Cu2CdSiSe2S2 (C2) by r2SCAN => computed bandgap energy 1.07 eV
BeCd₂Te₄Zn(102) surface (I4̄) by PBEsol => surface formation energy 0.33 J/m^2